Computed values

| crystal | symmetry | case | functional | remark | result |
|---|---|---|---|---|---|
| N dangling bond (backed by three Ga) with added OH near the interface of Si3N4 on the polar faces of GaN | - | 1.0 Å from the Si$_3$N$_4$/N-face GaN(000-1) interface (interface 2), on the GaN side | TASK | one site in one model; one charge is only metastable; the glass itself may hold the carrier; a lower structure may be missing; a nearby site is lower; a lower state of another sort isn't counted; its depth differs with its charge; the same calculation in HSE06 missed its lab check | energy of the +1/0 transition level relative to the valence-band edge of GaN -0.14 eV |
| heavily lead-doped InP (F-43m, 1.2×10²¹ dopant atoms/cm³ on 6.25% of the indium sites) | - | ordered neutral dopants, r2SCAN+rVV10 lattice parameters of the pristine host, spin-orbit coupling neglected | LAK on r²SCAN geometries | not checked against measurements; its carriers are neither clearly free nor bound | calculated center of gravity of the majority-spin in-gap impurity band relative to the valence-band maximum 1.12 eV; calculated low-energy edge of the spin-majority impurity band (IB) in the forbidden gap, measured from the VB top 0.81 eV; calculated upper edge of the majority-spin impurity band in the gap, measured from the valence band maximum 1.20 eV; proportion of majority-spin in-gap impurity band states occupied by electrons 100 %; projection of the spin-up (majority) in-gap impurity band onto the Pb atom 27 %; projection of the spin-up (majority) in-gap impurity band onto the atoms adjacent to Pb 50 % |
| Al$_2$SeTe$_2$ quintuple layer of α-In$_2$Se$_3$ type (Te-Al-Se-Al-Te from the top) | - | in a form with sixfold metals and the middle anion off-centre, on its own relaxed lattice | GGA-PBEsol | not checked against measurements; the gap closes away from the polar form, so it's sensitive to the k-mesh | relative energy with respect to the polar structure 124.76 meV per 5-atom cell |
| Re3 cluster adsorbed on clean AlN(10-10) | - | lowest-energy 2D structure, lying flat | r²SCAN+rVV10 | - | smallest Re-Re separation within the cluster 2.29 angstrom; shortest adsorbate–N(surface) distance 1.95 angstrom; total Bader charge of the cluster -0.37 e; net spin magnetisation of the cluster by Hirshfeld partitioning 1.1 μB; adhesion energy from a single-point free-cluster reference at the supported geometry (positive if bound) 7.60 eV |
| α-Al$_2$O$_3$(1-102) covered by 4.1 terminal OH and 4.1 bridging OH groups per nm² | - | etch step *Al + *OH + HF(g) + NH3(g) → *Al-F + H2O(g) + NH3(g) (HF turning OH into H2O, with NH3 as the proton's relay), cell area 1.22 nm² | RPBE//r²SCAN+rVV10 | not checked against measurements | total binding energy of the two coadsorbed reactants relative to the free molecules and surface (negative if bound) -1.44 eV; E$_{rxn}$ (non-interacting products minus non-interacting reactants) -0.30 eV; reaction energy from separated reactants to separated products at the most favorable site found -0.61 eV; final-state energy relative to the separated reactants (products still adsorbed) -1.90 eV |
| amorphous In-Ga-Zn oxide (In:Ga:Zn = 5:1:6) | - | Zn atom (bonded to 4 O; 3.58 Å from the defect) at interstitial H (charge +1; as a hydroxyl; nearest metals Zn at 2.4 Å, Ga at 2.5 Å, In at 2.7 Å, In at 2.7 Å and In at 3.0 Å) | HSE06 on r²SCAN geometries | such values missed their lab check; a learned potential made the glass; includes a lasting rearrangement of the glass | C_Q(⁶⁷Zn) 10.6 MHz |
| CH$_2$CC(a) → CH$_2$(a) + C2(a) at the Al-terminated Ni$_2$Al$_3$(10-11) surface | - | - | r²SCAN+rVV10//rev-vdW-DF2 | the same calculation in rev-vdW-DF2 missed its lab check | intrinsic activation energy of the surface step, from the adsorbed reactant 1.30 eV |
| rhombohedral AlLaO$_3$ | R-3c | N-Hf pair (NO–HfAl), charge +2, C1 symmetry, atom: the defect's N, with 1 O, 1 Al, 1 Hf and 3 La as neighbours | r²SCAN | - | highest local vibrational mode (LVM) frequency with only this atom allowed to move 796 cm-1; Einstein wavenumber along the intermediate principal axis (all other atoms fixed) 490 cm-1; ν̃_E (softest axis, all other atoms fixed) 432 cm-1 |
| BHCl2 adsorbed on Rh(100) | - | - | optB88-vdW//rev-vdW-DF2 | the same calculation in rev-vdW-DF2 missed its lab check on binding energies | ΔG of adsorption at 200 °C and a pressure of 10 Pa, harmonic adsorbate model -0.66 eV; ΔG of adsorption at 300 °C and a pressure of 10 Pa, harmonic adsorbate model -0.41 eV; ΔG of adsorption at 400 °C and a pressure of 10 Pa, harmonic adsorbate model -0.17 eV |
| surface-hydroxylated m-ZrO$_2$(-111) (4.5 OH_br/nm²) | - | Ga atom (bonded to 3 C, and to O of the surface) of intact adsorbed GaMe3, surface coverage 0.75 nm⁻² | PBEsol ΔSCF on r²SCAN+rVV10 geometries | its lab check passed, but had no case like this; its calibration, in a metal, may not carry over; a bond of the surface opens | Ga 2p3/2 BE (vs. E$_{vac}$ of the adsorbate-free surface, one-point calibration to experiment) 1120.58 eV |
| bare Co(0001) surface | - | Al atom (in CH3Al; bonded to C, and to 3 Co of the surface) of reacted AlHMe2 (split into CH3Al (on Co), H (on Co) and CH3 (on Co)), surface coverage 1.19 nm⁻² | r²SCAN ΔSCF on r²SCAN+rVV10 geometries | its lab check passed, but had no case like this; its calibration, in a metal, may not carry over; other products may be lower | Al 2p3/2 binding energy (referenced to the Fermi level, calibrated to one measured line) 72.50 eV |
| supported Pd_3 cluster on a single layer of MoSe$_2$ | - | most stable cluster geometry obtained, surface reaction not included | r²SCAN+rVV10 | this method missed its lab check; this method wrongly makes the bulk metal magnetic | ΔE per atom relative to bulk metal 1.79 eV |